Calculated properties

formula	space group	method	mixing energy relative to ScTaO₄ and AlTaO₄ in the P21 structure [meV/atom]
triclinic ScAlTa₂O₈	#1	r²SCAN	-8.553